Relaxed structures from a DFT study of interstitial H near the interface of amorphous HfO2 on amorphous Al2O3

They can include metastable forms and reference structures, such as a clean host or a free molecule. Learned potentials proposed many of the starting structures, and made any amorphous part.

A periodic cell (Al104HHf80O316, net moment 1 μB), relaxed in HSE06:
501
Lattice="11 11 0 -11 11 0 0 0 23.3476" pbc="T T T"
Al 3.326 7.154 0.031
Al 3.323 18.166 0.013
O 0.769 15.521 0.131
O 0.753 4.528 0.152
Hf 0.064 17.556 0.199
Hf 0.041 6.567 0.272
Hf 1.206 9.522 0.333
Hf 1.175 20.504 0.337
Hf -6.321 13.319 0.423
Hf 4.697 13.269 0.439
O -1.329 3.082 0.498
O 3.765 5.43 0.533
O -8.623 11.176 0.506
O 2.417 11.188 0.499
O -1.316 14.082 0.512
O 3.773 16.46 0.525
O -3.896 7.261 0.616
O 7.176 7.289 0.559
Hf -2.827 12.85 0.812
Hf 8.169 12.85 0.793
Hf -6.479 10.011 0.959
Hf 4.52 9.986 0.98
Hf 8.102 8.949 1.066
Hf -2.963 8.955 1.112
O -0.913 19.244 1.115
O 1.748 7.629 1.169
O -0.98 8.213 1.167
O 1.731 18.611 1.166
O -6.575 7.82 1.329
O 4.425 7.773 1.373
O -2.456 10.983 1.462
O 8.587 10.992 1.454
O -3.537 4.98 1.583
O -3.539 15.999 1.552
O 0.969 1.941 1.666
O 1.008 12.959 1.666
Hf -5.624 5.809 1.849
O -4.718 9.81 1.844
O 6.325 9.804 1.78
Hf 5.344 5.754 1.877
O -6.655 12.145 1.949
O -0.833 5.608 2.005
O 4.396 12.088 1.987
O -5.962 14.723 2.014
O 5.057 14.731 1.957
O -0.758 16.704 2.003
Hf 0.105 14.791 2.137
Hf 0.075 3.775 2.156
O 0.804 9.957 2.295
O 0.841 20.851 2.345
O -7.616 9.922 2.576
O 3.357 9.881 2.606
O 7.051 12.75 2.606
O -3.866 12.844 2.648
Hf -8.718 11.676 2.721
Hf 2.337 11.717 2.737
Hf 2.954 18.98 3.046
O 1.627 4.425 3.089
Hf 2.91 7.93 3.08
Hf -0.368 8.457 3.15
O 8.461 9.012 3.139
O 1.665 15.402 3.052
Hf -0.285 19.215 3.108
O -2.6 9.027 3.18
Hf -2.56 5.263 3.323
Hf 7.388 10.875 3.33
Hf -2.55 16.27 3.273
O 3.952 17.264 3.333
O 3.939 6.182 3.394
Hf -3.678 10.937 3.416
O -1.463 3.463 3.515
O -4.375 6.466 3.501
O -1.42 14.528 3.512
O -4.382 17.455 3.505
Hf -5.714 13.407 3.623
O 1.131 7.296 3.687
Hf 5.3 13.635 3.677
O 1.273 18.131 3.711
O -7.588 12.726 4.115
O 3.496 12.809 4.121
O -1.556 6.966 4.164
O -1.578 17.932 4.186
O -3.907 3.953 4.329
O -9.81 11.791 4.438
O 1.261 11.893 4.429
O -3.832 15.067 4.379
O 8.948 11.536 4.47
O -2.051 11.647 4.525
O 4.51 15.219 4.623
Hf 2.6 16.181 4.611
Hf 2.663 5.041 4.657
Hf 7.478 7.948 4.726
O 6.352 9.751 4.688
Hf -3.476 7.921 4.769
O -6.45 15.042 4.791
O 3.238 8.513 4.939
O -7.677 8.608 4.885
O -0.204 20.067 4.935
O -0.268 9.24 4.972
Hf 8.397 13.491 5.043
O -4.398 9.81 5.06
Hf -2.602 13.582 5.081
O 6.459 12.564 5.169
O -4.543 12.708 5.299
Hf 10.698 11.004 5.47
Hf -0.25 11.177 5.469
O 1.911 3.425 5.594
Hf -5.277 5.553 5.614
O 1.915 14.532 5.581
Hf -5.234 16.576 5.604
O -3.227 6.011 5.734
O 5.761 7.603 5.836
O -5.211 7.583 5.851
O -3.25 17.144 5.856
O 1.354 6.004 6
Hf -0.465 7.143 6.043
Hf 4.647 9.287 6.004
Hf -8.489 12.474 6.036
O -0.921 5.027 6.09
Hf -6.311 9.288 6.059
O -6.815 11.283 6.126
O 4.177 11.265 6.091
Hf 2.634 12.642 6.08
O 1.306 17.051 6.064
Hf -0.498 18.178 6.117
O -0.727 2.012 6.173
O 8.593 8.666 6.194
O -0.685 13.146 6.218
H -6.59 14.382 6.151
O -0.959 16.096 6.174
O -2.31 8.468 6.288
O 3.837 5.867 6.438
O 3.807 16.911 6.426
O -9.625 10.92 6.791
O 1.406 11.046 6.814
O -2.879 3.139 6.91
Hf 0.645 4.094 7.02
O 4.35 13.803 7.012
O -6.681 13.877 7.018
O -2.865 14.19 6.972
Hf 0.634 15.116 7.026
Hf -5.317 12.224 7.242
Hf 5.655 12.232 7.193
O 0.918 8.205 7.255
O 0.904 19.191 7.343
O -1.119 10.645 7.377
O 9.896 10.594 7.424
O -4.721 4.988 7.488
Hf -2.557 5.073 7.461
Hf -3.087 9.827 7.471
O 7.728 11.79 7.541
O -4.743 15.98 7.495
Hf -2.579 16.129 7.519
Hf 2.538 6.962 7.597
Hf 7.915 9.812 7.613
O -3.28 11.822 7.568
O -5.133 10.139 7.749
O 5.879 10.094 7.677
Hf 2.546 17.946 7.658
O 1.585 2.345 7.821
O -7.295 8.694 7.827
O 3.703 8.68 7.817
O 1.623 13.426 7.841
O -1.304 6.799 7.856
O -1.44 17.965 7.891
Hf -1.563 1.769 8.081
Hf -1.577 12.815 8.104
Hf 0.629 9.942 8.316
O -0.91 3.78 8.412
O 1.576 5.297 8.354
O 1.522 16.322 8.409
Hf 0.632 20.921 8.399
O -0.91 14.822 8.464
Hf 4.905 15.022 8.626
O -7.108 11.818 8.693
O 3.891 11.769 8.686
Hf -6.048 15.127 8.771
O 6.012 13.346 8.933
O -5.014 13.376 8.951
O -2.676 9.174 9.265
O 4.143 16.883 9.305
O -0.018 0.784 9.382
O 4.172 5.946 9.386
O 8.396 9.239 9.408
Hf -6.722 9.927 9.422
Hf 4.285 9.901 9.406
O -0.01 11.803 9.362
O -2.634 5.455 9.513
Hf 2.231 12.637 9.607
Hf -8.769 12.677 9.616
O -2.635 16.485 9.566
O 3.2 3.54 9.65
O -8.868 10.347 9.738
O 2.113 10.318 9.707
O 3.205 14.493 9.685
Hf -1.583 7.314 9.816
O 2.146 7.301 9.867
O -0.053 8.706 9.875
Hf -1.579 18.333 9.901
O 2.266 18.301 9.934
O 0.006 19.662 9.946
O -2.115 2.176 9.997
O -5.232 8.459 10.017
O 5.801 8.454 10.042
O -2.122 13.189 10.013
Hf 2.186 5.269 10.275
Hf 2.225 16.213 10.287
O 5.849 10.93 10.432
Hf -1.42 4.053 10.513
O -5.169 10.934 10.462
Hf -1.398 15.061 10.543
O 0.802 3.817 10.557
O 0.799 14.818 10.587
O -5.358 15.002 10.81
O 5.623 14.973 10.789
Hf -6.476 7.141 10.868
Hf -5.399 12.869 10.891
Hf 5.591 12.882 10.878
O -0.492 6.053 10.995
Hf 4.577 7.153 10.951
Hf -3.739 9.586 11.023
O -0.498 17.049 11.041
Hf 7.251 9.614 11.096
O 3.606 8.936 11.209
O -7.371 8.964 11.242
Hf -0.806 0.86 11.307
Hf 1.489 8.871 11.296
Hf -0.798 11.847 11.293
O -7.286 12.548 11.266
O 3.711 12.485 11.256
Hf 1.528 19.887 11.375
O -2.629 7.86 11.458
O -2.621 18.881 11.532
O 1.287 1.466 11.581
O 1.287 12.452 11.576
O -2.748 11.261 11.742
O 8.246 11.282 11.778
O -2.756 4.433 12.038
Al -4.486 4.75 12.047
O 3.192 5.972 12.008
O -4.861 6.49 12.01
O 3.212 16.945 12.017
O -0.826 2.721 12.109
O 6.168 6.485 12.063
O -0.01 10.109 12.092
O -0.824 13.699 12.119
O -2.739 15.429 12.075
Al -4.459 15.742 12.092
O -0.008 21.125 12.111
Al 0.874 3.198 12.224
Al 0.877 14.176 12.238
Al -8.266 12.227 12.738
Al 2.735 12.205 12.735
O -4.526 13.082 12.701
O 6.46 13.07 12.701
Al -0.269 6.275 12.753
O 1.101 7.451 12.81
Al -0.253 17.264 12.792
O 1.115 18.442 12.836
Al -3.516 7.325 12.95
O -4.15 9.086 12.967
O 6.822 9.086 13.018
Al -3.497 18.328 13.009
O 0.635 4.788 13.107
O 0.634 15.766 13.127
O -8.873 10.474 13.223
O 2.123 10.472 13.23
Al -2.877 12.311 13.318
Al 8.111 12.332 13.333
O 2.225 2.918 13.371
O 2.233 13.898 13.373
O -1.942 6.337 13.547
Al 2.712 6.62 13.627
O -6.752 11.655 13.644
O -1.928 17.33 13.588
Al 2.745 17.601 13.636
O 4.244 11.643 13.66
O -1.174 11.72 13.666
O 9.826 11.745 13.672
O -4.425 4.598 13.841
Al -10.665 10.677 13.877
Al 0.339 10.659 13.869
O -4.416 15.58 13.874
Al -2.638 4.544 13.96
O -7.475 8.202 14.001
O 3.538 8.195 13.989
Al -2.624 15.526 13.991
Al -5.367 12.54 14.198
Al 5.62 12.546 14.2
O -2.374 2.812 14.287
Al -7.422 10.028 14.26
Al 3.565 10.022 14.27
O -2.372 13.787 14.293
O 4.364 5.863 14.482
O -3.981 11.453 14.506
O 7.016 11.472 14.531
O 4.371 16.878 14.482
Al -4.167 9.683 14.641
Al 1.506 4.095 14.682
O -4.253 7.32 14.725
Al 6.819 9.71 14.68
Al 1.507 15.077 14.689
O 6.749 7.294 14.755
O 0.856 1.2 14.897
Al -0.787 2.118 14.909
O 0.851 12.192 14.898
Al -0.786 13.099 14.911
Al -6.114 7.543 15.018
Al 4.885 7.527 15.022
O 1.936 5.846 15.076
Al -5.624 15.609 15.134
Al 5.385 15.621 15.12
O 1.948 16.827 15.077
O -0.183 9.627 15.211
O -0.189 20.633 15.206
O -0.179 3.81 15.346
O -5.826 9.503 15.276
O 5.163 9.496 15.298
O -5.778 13.797 15.391
O 5.22 13.817 15.378
O -0.182 14.796 15.354
O -2.778 9.169 15.611
O 8.217 9.171 15.62
O -2.589 5.204 15.785
O -7.924 10.825 15.776
O 3.055 10.802 15.787
O -2.581 16.186 15.806
Al -2.799 7.295 15.876
Al -2.797 18.292 15.894
O 2.392 3.204 15.989
Al 2.18 12.337 16.044
Al -8.811 12.353 16.037
O 2.392 14.187 15.994
O -1.027 7.073 16.2
O -1.027 18.071 16.211
Al -1.685 10.402 16.349
Al 9.315 10.412 16.344
O -1.37 12.196 16.316
O 9.627 12.209 16.311
Al -0.768 5.184 16.433
Al -0.766 16.169 16.441
Al 0.047 8.448 16.505
Al 0.045 19.45 16.498
O 4.314 7.345 16.686
O -6.686 7.353 16.681
Al 2.254 6.255 16.815
Al 2.256 17.248 16.811
O -5.157 15.878 16.88
O 5.842 15.89 16.872
Al -6.654 10.315 16.997
Al 4.342 10.313 17
Al 5.5 13.415 17.146
O 1.616 18.918 17.145
O 1.616 7.92 17.158
Al -5.498 13.406 17.162
Al -3.373 4.672 17.326
O -5.699 11.734 17.339
O 5.289 11.743 17.294
Al -3.374 15.652 17.335
O 0.709 5.505 17.358
O -3.755 13.844 17.367
O 7.242 13.858 17.354
O 0.712 16.498 17.355
O -3.64 7.164 17.477
O -3.641 18.161 17.487
O -0.654 9.693 17.632
O -2.99 10.966 17.608
O 8.011 10.975 17.605
Al -2.494 12.643 17.563
Al 8.498 12.655 17.554
O -0.654 20.7 17.622
O -8.524 12.556 17.744
Al 2.527 3.394 17.781
Al -5.381 7.626 17.807
Al 5.62 7.632 17.811
O 2.476 12.545 17.751
Al 2.534 14.383 17.783
O -1.429 4.389 17.931
O 3.181 5.181 17.894
O -1.416 15.367 17.941
O 3.184 16.176 17.891
O -5.476 9.344 18.015
O 5.536 9.351 18.022
O -8.041 10.078 18.194
O 2.965 10.067 18.209
Al 4.891 4.991 18.445
O -6.604 14.175 18.406
O 4.402 14.172 18.405
Al 4.894 15.987 18.444
Al 2.113 8.659 18.693
Al 6.887 10.244 18.703
Al -4.137 10.258 18.695
Al 2.12 19.663 18.674
O 1.158 3.55 18.95
Al 0.145 5.056 19.037
O 1.167 14.543 18.95
Al 0.15 16.043 19.033
O -1.878 2.064 19.12
O -3.392 5.135 19.066
O -1.869 13.041 19.131
O -3.383 16.122 19.069
O -5.684 6.586 19.167
O 5.318 6.591 19.169
Al -0.312 10.375 19.239
Al -8.312 11.515 19.243
Al -0.305 21.385 19.222
Al -2.993 6.979 19.269
Al 2.684 11.506 19.252
Al -2.984 17.962 19.264
O -1.273 6.886 19.514
O -3.366 8.864 19.504
O 7.668 8.854 19.501
O -1.263 17.86 19.496
Al -2.192 3.848 19.577
O -10.139 11.636 19.552
O 0.855 11.63 19.558
Al -2.182 14.83 19.58
O 0.674 8.987 19.678
O 0.675 19.99 19.651
O 3.054 18.933 19.944
O 1.115 6.259 19.974
O 3.054 7.927 19.959
O 1.126 17.252 19.959
O -4.298 11.433 20.092
O 6.705 11.433 20.081
Al 1.003 2.31 20.194
Al 1.003 13.305 20.195
O -8.246 13.003 20.276
O 2.755 12.996 20.279
O -5.652 15.447 20.254
O 5.351 15.442 20.263
O -1.556 10.771 20.395
O 9.449 10.801 20.37
Al -7.026 14.228 20.382
Al 3.978 14.218 20.385
Al 0.014 18.556 20.431
O -0.749 4.242 20.542
Al 0.002 7.559 20.469
O 3.779 10.647 20.544
O -7.217 10.655 20.531
Al -2.733 12.276 20.531
Al 8.26 12.294 20.516
O -0.736 15.218 20.543
Al 2.689 6.322 20.792
O -3.169 14.038 20.848
O 7.827 14.049 20.847
Al 2.7 17.32 20.775
Al -5.271 6.096 20.973
Al 5.725 6.097 20.968
O -3.737 6.993 20.996
O -3.726 17.979 20.99
O 2.983 4.546 21.12
Al -7.022 8.901 21.142
Al 3.991 8.893 21.146
O 2.991 15.543 21.118
Al -3.756 8.73 21.217
Al 7.262 8.717 21.208
Al 5.288 11.308 21.247
Al -5.717 11.32 21.25
O 5.069 13.248 21.417
O -5.937 13.265 21.418
O -5.342 9.39 21.545
O 5.677 9.377 21.51
Al -4.612 14.494 21.639
Al 6.382 14.497 21.64
O -6.671 6.977 21.705
O 4.331 6.97 21.718
O 0.476 2.433 21.898
O 0.493 13.421 21.906
Al -1.47 10.629 22.145
Al 9.538 10.652 22.113
O 0.077 19.085 22.135
O 0.073 8.089 22.179
O -2.513 12.029 22.304
O 8.475 12.032 22.293
Al -0.618 14.868 22.35
Al -0.627 3.893 22.351
O -4.596 5.106 22.398
O 1.952 6.36 22.442
O -2.628 9.317 22.448
O 8.404 9.329 22.412
O -4.606 16.104 22.389
O 1.957 17.36 22.423
O -1.555 5.556 22.726
O -1.55 16.532 22.715
O -7.877 8.973 22.782
O 3.164 8.97 22.803
Al 2.498 4.577 22.892
O -10.935 10.959 22.873
O 0.074 10.952 22.874
Al 2.528 15.577 22.893
O -5.829 11.423 23.025
O 5.177 11.383 23.024
O 2.809 2.816 23.219
O 2.844 13.817 23.226
Al 1.33 1.571 23.272
Al -3.224 5.745 23.328
Al 1.359 12.577 23.276
O -4.379 13.739 23.303
O 6.616 13.73 23.294
Al -3.223 16.751 23.291

A periodic cell (Al104HHf80O316, charge -1), relaxed in HSE06:
501
Lattice="11 11 0 -11 11 0 0 0 23.3476" pbc="T T T"
Al 3.326 18.169 0.015
O 0.767 4.524 0.145
O 0.769 15.519 0.144
Hf 0.058 6.564 0.244
Hf 0.066 17.557 0.229
Hf 1.197 20.508 0.343
Hf 1.21 9.534 0.356
Hf -6.298 13.29 0.445
Hf 4.701 13.295 0.441
O -1.315 3.078 0.51
O 3.778 5.444 0.499
O -8.588 11.178 0.526
O 2.409 11.208 0.48
O -1.32 14.072 0.512
O 3.778 16.46 0.516
O -3.844 7.259 0.61
O 7.186 7.28 0.578
Hf -2.825 12.834 0.803
Hf 8.174 12.853 0.791
Hf 4.559 9.974 0.912
Hf -6.465 9.998 0.974
Hf -2.908 8.938 1.089
Hf 8.113 8.952 1.064
O -0.896 19.247 1.128
O 1.753 7.621 1.155
O -0.926 8.226 1.165
O 1.761 18.611 1.151
O -6.56 7.824 1.327
O 4.461 7.803 1.289
O 8.607 10.995 1.433
O -2.398 10.981 1.466
O -3.522 4.972 1.593
O -3.532 16.005 1.598
O 1.004 1.951 1.681
O 1.013 12.959 1.68
Hf 5.348 5.804 1.842
O -4.664 9.822 1.789
O 6.345 9.811 1.768
Hf -5.631 5.804 1.858
O -0.806 5.645 2.013
O -6.592 12.126 1.994
O 4.409 12.137 1.992
O -5.942 14.743 1.971
O 5.066 14.746 1.956
O -0.798 16.659 2.005
Hf 0.091 3.788 2.161
Hf 0.085 14.789 2.155
O 0.853 9.896 2.343
O 0.888 20.861 2.34
O 3.383 9.913 2.487
O -7.565 9.924 2.634
O -3.943 12.749 2.605
O 7.064 12.757 2.597
Hf -8.65 11.713 2.748
Hf 2.355 11.717 2.74
O 1.653 4.447 3.032
Hf 2.934 7.98 3.027
O 8.485 9.034 3.133
O 1.643 15.405 3.072
Hf 2.933 18.979 3.058
Hf -0.296 19.302 3.137
Hf -0.311 8.333 3.168
O -2.538 9.03 3.165
Hf -2.56 5.264 3.347
O 3.911 6.247 3.263
Hf 7.408 10.885 3.338
Hf -2.569 16.266 3.346
O 3.923 17.253 3.31
Hf -3.601 10.885 3.372
O -1.441 3.496 3.547
O -4.386 6.461 3.488
O -1.447 14.5 3.535
O -4.413 17.483 3.518
O 1.23 7.207 3.735
Hf -5.701 13.635 3.687
Hf 5.308 13.625 3.671
O 1.226 18.161 3.679
O -7.52 12.831 4.12
O 3.504 12.798 4.136
O -1.542 6.96 4.197
O -1.554 17.955 4.175
O -3.903 3.952 4.329
O -3.904 14.953 4.31
O 8.979 11.537 4.443
O -9.737 11.826 4.431
O 1.275 11.854 4.441
O -2.022 11.563 4.479
Hf 2.62 5.144 4.622
O 4.527 15.22 4.614
Hf 2.622 16.154 4.622
Hf -3.508 7.924 4.739
Hf 7.523 7.964 4.727
O -4.643 9.726 4.697
O 6.406 9.765 4.705
O -6.48 15.234 4.651
O 3.326 8.712 4.797
O -7.736 8.491 4.939
O -0.203 9.156 4.99
Hf 8.411 13.481 5.049
O -0.181 20.119 4.955
O -4.533 12.544 5.143
Hf -2.605 13.504 5.052
O 6.468 12.563 5.154
Hf -0.215 11.107 5.492
Hf 10.772 11.072 5.476
O 1.865 3.512 5.566
Hf -5.248 5.535 5.638
O 1.918 14.511 5.585
Hf -5.271 16.639 5.577
O -3.203 6.004 5.713
O -3.22 17.03 5.716
O -5.194 7.563 5.882
O 5.942 7.681 5.984
Hf -6.335 9.262 6.022
O 1.336 17.048 6.049
O 1.396 6.038 6.11
O 3.866 6.274 6.12
Hf -0.417 7.191 6.14
Hf 4.662 9.257 6.054
O -6.834 11.227 6.076
O 4.201 11.256 6.12
Hf -8.384 12.629 6.077
Hf 2.648 12.617 6.096
Hf -0.482 18.18 6.109
O -0.757 1.992 6.151
O -0.838 5.124 6.23
O -2.42 8.649 6.204
O -0.722 13.077 6.183
O -0.941 16.092 6.164
O -2.341 19.623 6.202
O 3.833 16.853 6.467
O -9.596 11.013 6.828
O 1.422 11.025 6.831
O -2.855 3.18 6.897
O -6.708 13.731 6.917
O -2.9 14.176 6.904
O 4.357 13.81 6.996
Hf 0.642 15.124 7.026
Hf 0.799 4.219 7.175
Hf -5.367 12.221 7.191
Hf 5.673 12.238 7.192
O 0.978 8.19 7.343
O 0.915 19.189 7.331
O -1.077 10.617 7.42
O 9.912 10.595 7.423
H 2.973 4.689 7.538
O -4.687 5.004 7.515
Hf -2.513 5.108 7.485
O -3.269 11.82 7.531
O 7.753 11.81 7.501
O -4.828 16.008 7.451
Hf -2.614 16.102 7.475
Hf -3.057 9.835 7.603
Hf 7.929 9.821 7.568
Hf 2.644 6.837 7.664
O -5.106 10.103 7.673
O 5.893 10.135 7.707
Hf 2.565 17.944 7.653
O -7.293 8.685 7.842
O 3.693 8.681 7.847
O 1.605 13.422 7.839
O 1.601 2.415 7.853
O -1.462 7.008 7.859
O -1.447 17.927 7.865
Hf -1.538 1.795 8.066
Hf -1.565 12.793 8.094
O -0.894 3.779 8.421
Hf 0.675 9.911 8.368
O -0.936 14.8 8.427
O 1.514 16.328 8.403
Hf 0.652 20.927 8.365
Hf -6.323 15.06 8.516
O 1.19 5.629 8.623
Hf 4.894 15.04 8.598
O -7.146 11.775 8.681
O 3.883 11.81 8.7
O -5.106 13.409 8.876
O 6.014 13.372 8.922
O 4.013 5.958 9.269
O 4.13 16.9 9.298
O 0.01 0.801 9.379
O 8.36 9.227 9.368
O -2.594 9.257 9.399
Hf -6.715 9.925 9.43
Hf 4.279 9.937 9.422
O -0.008 11.818 9.38
O -2.566 5.475 9.533
O -2.65 16.472 9.522
Hf -8.797 12.641 9.636
Hf 2.212 12.659 9.621
O 3.203 14.51 9.675
O 3.102 3.543 9.763
O -8.879 10.32 9.759
O 2.132 10.355 9.754
Hf -1.531 7.341 9.882
O 0.023 8.691 9.942
Hf -1.6 18.328 9.867
O 2.231 18.296 9.931
O -0.022 19.67 9.921
O -2.108 2.169 9.995
O -5.213 8.462 10.025
O 5.753 8.452 10.027
O -2.154 13.181 9.991
O 2.299 7.385 10.159
Hf 2.21 16.22 10.286
Hf 2.095 5.283 10.373
O -5.139 10.966 10.406
O 5.848 10.957 10.429
Hf -1.412 4.041 10.527
Hf -1.445 15.059 10.518
O 0.734 3.789 10.594
O 0.787 14.813 10.573
Hf -5.437 12.945 10.83
O -5.445 15.007 10.802
O 5.621 14.995 10.785
Hf -6.463 7.135 10.869
Hf 4.447 7.187 10.899
Hf 5.568 12.906 10.862
O -0.527 17.044 11.024
O -0.459 6.058 11.055
Hf -3.758 9.615 11.069
Hf 7.219 9.596 11.066
O -7.369 8.943 11.237
O -7.301 12.48 11.25
Hf -0.819 0.838 11.297
O 3.676 9.059 11.303
Hf -0.815 11.848 11.295
O 3.692 12.518 11.269
Hf 1.512 19.873 11.344
Hf 1.551 8.931 11.412
O -2.629 7.865 11.492
O -2.66 18.861 11.494
O 1.269 1.445 11.599
O 1.265 12.458 11.598
O -2.751 11.271 11.774
O 8.243 11.258 11.767
O -4.861 6.491 12.024
O 6.091 6.512 12.04
O -2.798 15.443 12.035
Al -4.534 15.773 12.045
O 3.209 16.949 12.012
O -0.855 2.679 12.145
O -2.755 4.434 12.053
Al -4.484 4.75 12.052
O 3.207 5.917 12.068
O -0.041 10.129 12.129
O -0.858 13.711 12.102
O -0.02 21.107 12.108
Al 0.845 14.187 12.233
Al 0.846 3.161 12.251
Al -8.271 12.206 12.735
Al 2.718 12.224 12.743
O -4.549 13.069 12.67
O 6.453 13.067 12.684
Al -0.258 6.28 12.804
Al -0.281 17.267 12.773
O 1.1 18.432 12.826
O 1.107 7.458 12.884
Al -3.518 7.324 12.969
O -4.167 9.085 13
O 6.819 9.091 13.003
Al -3.554 18.323 12.971
O 0.632 4.769 13.12
O 0.603 15.77 13.124
O -8.883 10.46 13.228
O 2.108 10.464 13.228
Al -2.899 12.337 13.312
Al 8.107 12.317 13.318
O 2.217 2.895 13.378
O 2.211 13.918 13.37
O -1.944 6.332 13.579
O -1.961 17.331 13.567
Al 2.727 17.606 13.627
Al 2.722 6.605 13.658
O -6.77 11.648 13.659
O -1.195 11.747 13.69
O 4.22 11.659 13.667
O 9.804 11.711 13.692
O -4.432 4.587 13.846
O -4.452 15.595 13.845
Al 0.31 10.68 13.882
Al -2.665 15.544 13.949
Al 0.326 21.66 13.872
Al -2.643 4.531 13.966
O -7.48 8.196 14.005
O 3.522 8.198 14.015
Al 5.615 12.548 14.186
Al -5.385 12.553 14.17
O -2.391 2.795 14.296
Al -7.437 10.021 14.267
Al 3.563 10.024 14.266
O -2.39 13.816 14.285
O 4.348 5.872 14.525
O -3.997 11.476 14.514
O 7.001 11.467 14.519
O 4.359 16.87 14.483
Al 1.502 4.077 14.686
O -4.261 7.296 14.737
O 6.73 7.307 14.747
Al -4.18 9.711 14.659
Al 6.818 9.702 14.666
Al 1.495 15.083 14.684
O 0.845 1.189 14.896
Al -0.8 2.102 14.906
O 0.846 12.2 14.895
Al -0.806 13.116 14.913
Al -6.119 7.534 15.016
Al 4.876 7.536 15.034
O 1.925 5.825 15.091
Al -5.63 15.611 15.13
Al 5.376 15.616 15.12
O 1.935 16.831 15.072
O -0.202 9.638 15.22
O -0.19 20.623 15.211
O -0.188 3.795 15.35
O -5.835 9.501 15.289
O 5.161 9.507 15.298
O -5.784 13.801 15.384
O 5.217 13.809 15.38
O -0.186 14.796 15.36
O -2.791 9.172 15.615
O 8.213 9.169 15.615
O -2.591 5.188 15.796
O -7.941 10.809 15.785
O 3.049 10.805 15.784
O -2.598 16.196 15.795
Al -2.805 7.29 15.873
Al -2.807 18.287 15.876
O 2.387 3.191 15.995
Al -8.823 12.341 16.038
Al 2.177 12.342 16.038
O 2.388 14.193 15.989
O -1.035 7.069 16.205
O -1.035 18.068 16.204
Al -1.691 10.409 16.346
Al 9.314 10.406 16.338
O -1.373 12.207 16.321
O 9.631 12.202 16.32
Al -0.774 5.17 16.436
Al -0.778 16.173 16.433
Al 0.034 8.448 16.504
Al 0.038 19.444 16.502
O -6.691 7.348 16.681
O 4.304 7.364 16.701
Al 2.243 6.245 16.819
Al 2.247 17.247 16.806
O -5.162 15.881 16.879
O 5.836 15.883 16.873
Al -6.66 10.31 16.997
Al 4.338 10.309 16.995
Al 5.495 13.41 17.148
O 1.61 18.914 17.148
O 1.603 7.914 17.152
Al -5.503 13.403 17.152
Al -3.382 4.66 17.328
O -5.71 11.732 17.342
O 5.279 11.74 17.318
Al -3.38 15.657 17.329
O 0.702 5.495 17.359
O -3.763 13.848 17.363
O 7.236 13.85 17.361
O 0.703 16.497 17.351
O -3.645 7.163 17.476
O -3.645 18.166 17.482
O -0.664 9.695 17.633
O -2.998 10.973 17.601
O 8.003 10.972 17.597
Al -2.502 12.649 17.562
Al 8.497 12.649 17.555
O -0.661 20.695 17.625
O -8.524 12.546 17.746
O 2.47 12.55 17.746
Al 2.529 3.383 17.784
Al -5.384 7.626 17.803
Al 5.617 7.633 17.816
Al 2.525 14.387 17.778
O -1.423 4.375 17.939
O 3.178 5.176 17.897
O -1.426 15.371 17.935
O 3.176 16.177 17.888
O -5.477 9.342 18.018
O 5.526 9.351 18.029
O -8.043 10.068 18.2
O 2.953 10.07 18.2
Al 4.89 4.988 18.445
O -6.601 14.173 18.408
O 4.395 14.176 18.406
Al 4.887 15.991 18.441
Al 2.108 8.657 18.68
Al -4.138 10.259 18.692
Al 6.877 10.251 18.696
Al 2.113 19.656 18.678
O 1.161 14.544 18.949
O 1.162 3.539 18.953
Al 0.145 5.04 19.034
Al 0.145 16.046 19.029
O -1.874 2.053 19.119
O -3.389 5.13 19.063
O -1.877 13.049 19.129
O -3.388 16.125 19.067
O -5.689 6.588 19.163
O 5.318 6.584 19.169
Al -0.31 10.376 19.234
Al -8.31 11.508 19.245
Al 2.685 11.51 19.242
Al -0.305 21.381 19.224
Al -2.992 6.976 19.258
Al -2.988 17.969 19.26
O -1.273 6.874 19.502
O -3.349 8.87 19.493
O 7.658 8.864 19.499
O -1.267 17.862 19.495
Al -2.188 3.84 19.576
O -10.137 11.63 19.558
O 0.856 11.631 19.557
Al -2.186 14.836 19.58
O 0.671 8.984 19.669
O 0.67 19.984 19.657
O 3.054 7.926 19.94
O 3.052 18.931 19.947
O 1.117 6.251 19.959
O 1.123 17.252 19.955
O -4.297 11.434 20.087
O 6.709 11.43 20.083
Al 1.01 2.303 20.202
Al 1.003 13.306 20.196
O -8.239 12.995 20.277
O 2.754 12.997 20.277
O -5.645 15.443 20.266
O 5.35 15.45 20.261
O -1.553 10.785 20.388
O 9.454 10.794 20.376
Al -7.018 14.219 20.385
Al 3.976 14.223 20.377
Al 0.007 18.55 20.441
O -0.742 4.222 20.546
Al 0.003 7.55 20.453
O -7.214 10.652 20.532
O 3.793 10.651 20.523
Al -2.737 12.281 20.527
Al 8.265 12.288 20.516
O -0.738 15.22 20.543
Al 2.693 6.315 20.773
O 7.823 14.043 20.837
Al 2.696 17.32 20.775
O -3.165 14.041 20.855
Al -5.268 6.1 20.97
Al 5.735 6.095 20.971
O -3.736 6.996 20.977
O -3.731 17.991 20.981
O 2.984 4.539 21.112
Al -7.015 8.899 21.139
Al 3.987 8.897 21.127
O 2.987 15.545 21.112
Al -3.747 8.73 21.202
Al 7.257 8.726 21.207
Al -5.714 11.316 21.25
Al 5.288 11.328 21.237
O -5.926 13.256 21.417
O 5.071 13.257 21.4
O -5.332 9.387 21.526
O 5.669 9.381 21.54
Al -4.61 14.498 21.645
Al 6.384 14.503 21.631
O -6.668 6.979 21.705
O 4.332 6.972 21.697
O 0.498 2.425 21.911
O 0.491 13.423 21.908
Al -1.464 10.631 22.134
Al 9.55 10.654 22.122
O 0.072 19.069 22.145
O 0.056 8.071 22.159
O -2.526 12.017 22.303
O 8.492 12.04 22.289
Al -0.613 3.881 22.357
O -4.584 5.112 22.393
O 1.953 6.358 22.421
O -2.614 9.314 22.432
O 8.405 9.331 22.411
Al -0.618 14.875 22.355
O -4.584 16.11 22.4
O 1.956 17.357 22.422
O -1.547 5.536 22.726
O -1.544 16.53 22.721
O -7.864 8.979 22.781
O 3.139 8.975 22.767
Al 2.515 4.572 22.888
O 0.063 10.94 22.886
O -10.915 10.954 22.874
Al 2.524 15.585 22.89
O -5.825 11.404 23.025
O 5.192 11.417 23.01
O -8.16 13.812 23.227
O 2.844 13.83 23.224
Al 1.36 1.575 23.291
Al -3.208 5.723 23.341
Al 3.326 7.16 23.345
Al 1.368 12.599 23.284
O -4.373 13.737 23.301
O 6.623 13.739 23.284
Al -3.205 16.732 23.333
